Computed values

LiBiBr4 (C2/m) by a search for hops corrected in HSE06 (with a learned potential, which alone relaxed some or all structures) (remark: here with no correction for the supercell's size) -> migration barrier for Br by vacancies along the easiest path, by HSE06 0.139 eV